HfO₂/SiO₂ (both amorphous) between (001)-oriented TiN electrodes with O added at an areal density of 1.7 nm⁻², Hf atom (bonded to 6 O at 2.01 to 2.44 Å and 1 N at 2.33 Å; 2.5 Å into the amorphous HfO2 from the electrode's outer plane) in a stack
functional: LAK ΔSCF on r²SCAN geometries
remark: atoms' shifts narrowly missed their lab check; one small model of the interface; a final state screened by an electron from the metal, up to 1 eV under the poorly screened one; the oxide's binding energies are probably too high
difference of the Hf 4f binding energy from that of gaseous HfF4 (the solid's counted from the Fermi level, and the gas's from the vacuum level): -8.04 eV

MIM structure with a monoclinic HfO₂(010) dielectric, TiN(001) electrodes and 3.7 × 10¹⁴ cm⁻² of excess O, Hf atom (bonded to 6 O at 1.99 to 2.21 Å; bonded to the added O; 3.1 Å into the monoclinic HfO2(010) from the electrode's outer plane) at interstitial O (1.7 Å into the monoclinic HfO2(010) from the electrode's outer plane) in a stack
functional: LAK ΔSCF on r²SCAN geometries
remark: atoms' shifts narrowly missed their lab check; one small model of the interface; includes a wider rearrangement of the stack; a final state screened by an electron from the metal, up to 1 eV under the poorly screened one; the oxide's binding energies are probably too high
difference of the Hf 4f binding energy from that of gaseous HfF4 (the solid's counted from the Fermi level, and the gas's from the vacuum level): -8.52 eV

W(110)/a-HfO₂/W(110), Hf atom (bonded to 4 O at 2.00 to 2.04 Å and 1 W at 3.18 Å; 2.5 Å into the amorphous HfO2 from the electrode's outer plane) in a stack
functional: r²SCAN ΔSCF
remark: atoms' shifts narrowly missed their lab check; one small model of the interface; the stack has a lower, rebuilt form; a final state screened by an electron from the metal, up to 1 eV under the poorly screened one; the oxide's binding energies are probably too high
difference of the Hf 4f binding energy from that of gaseous HfF4 (the solid's counted from the Fermi level, and the gas's from the vacuum level): -9.40 eV